Simulation summary

trigonal GaIn₃Zn₄Ag₄ [P3m1] | PET-MAD-S 1.6 (machine-learned potential) | B_0 66 GPa
SrFe2NAs [Cmcm] | PBEsol | B_0 147 GPa
CsRb2Ag3Bi2 [R-3m] | r2SCAN | B_0 18 GPa
monoclinic ReMoTaSe₆ [Cm] | rVV10 | B_0 49 GPa
Sc2CoSiGe [C2/m] | PET-OMat-S (machine-learned potential) | B_0 113 GPa
orthorhombic HgZn₂Co₃Zr₃ [Amm2] | PBEsol | B_0 149 GPa
tetragonal Cu₃TiHf [P4/nmm] | PBEsol | B_0 149 GPa
rhombohedral Rb₄SeTe [R-3m] | PET-MAD-S 1.6 (machine-learned potential) | B_0 13 GPa
monoclinic Ba₂N₂Cl [C2/c] | PET-MAD-S 1.6 (machine-learned potential) | B_0 38 GPa
orthorhombic PdRb₂Cl₃I [Amm2] | PET-OMat-S (machine-learned potential) | B_0 10 GPa
AlGaP2Te4Se4 [P1] | PBEsol | B_0 21 GPa
monoclinic Al₇Ga₅ [C2/m] | MACE-MPA-0 (machine-learned potential) | B_0 68 GPa
monoclinic Rb₂Se₅ [C2/m] | WC | B_0 21 GPa
tetragonal ZnCuHf₄ [P4/mmm] | MACE-MPA-0 (machine-learned potential) | B_0 117 GPa
tetragonal scandium monosilicate [I4₁/amd] | r2SCAN | B_0 177 GPa
hexagonal Pd₅Mo [P-62m] | PBEsol | B_0 230 GPa
Cu2ZnHfS4 [P-42m] | PBEsol | B_0 85 GPa
tetragonal FeNb₂ [I4/mmm] | PBEsol | B_0 200 GPa
tetragonal Al₂Pt₅Ni [I4/mmm] | EAM (force field) | B_0 233 GPa
monoclinic tantalum(IV) selenide [C2/m] | r²SCAN+D3(BJ) | B_0 44 GPa [experiment: TaSe2 (phase not stated): bulk modulus 44 GPa]
monoclinic Sn₄NiIr₇ [C2/m] | SevenNet-l3i5 (machine-learned potential) | B_0 197 GPa
hexagonal Cu₃Co₂Zr₃ [P-62m] | MACE-MPA-0 (machine-learned potential) | B_0 134 GPa
monoclinic Al₄Pt₇Ni [Pm] | PET-OMat-S (machine-learned potential) | B_0 195 GPa
CaMg4Au2 [P42/mnm] | PET-MAD-S 1.6 (machine-learned potential) | B_0 58 GPa
rhombohedral Ni₉Zr₂Y [R-3m] | PBEsol | B_0 182 GPa
triclinic Cd₂AuAg₃O₈ [P-1] | MACE-MPA-0 (machine-learned potential) | B_0 93 GPa
Li2RaSnSe4 [I-42m] | PET-MAD-S 1.6 (machine-learned potential) | B_0 37 GPa
Cu3AsTe4 [Pmn21] | PET-OMat-S (machine-learned potential) | B_0 52 GPa
BaAl2O4 [C2] | rigid-ion Morse (force field) (remark: doubtful: the cell is unstable against strain in DFT) | B_0 86 GPa
monoclinic Ag₅Pd₂La₄ [P2/m] | PBEsol | B_0 69 GPa
tetragonal MoVTa₄ [P4/mmm] | PET-MAD-S 1.6 (machine-learned potential) | B_0 160 GPa
KNaH2 [P4/mmm] | CHGNet 0.3.0 (machine-learned potential) | B_0 16 GPa